First-principles data

## Sb8Se3 [R-3m]
r²SCAN+rVV10 results
number of electrons in occupied 5s states per Sb atom: 1.8
centroid of the occupied Sb 5s PDOS (EF = 0): -9.33 eV
number of electrons in occupied 5p states per Sb atom: 3.0
centroid of the occupied Sb 5p PDOS (EF = 0): -3.62 eV
number of electrons in occupied 4p states per Se atom: 4.4
centroid of the occupied Se 4p PDOS (EF = 0): -3.68 eV

## tetragonal Rb2TlInSe4 [No. 82]
r²SCAN+rVV10 results
number of electrons in occupied 4p states per Rb atom: 6.0
mean energy of the filled rubidium 4p states measured from the valence band edge: -10.61 eV
number of electrons in occupied 6s states per Tl atom: 1.2
mean energy of the filled thallium 6s states measured from the valence band edge: -6.36 eV
number of electrons in occupied 6p states per Tl atom: 1.6
number of electrons in occupied 5s states per In atom: 1.0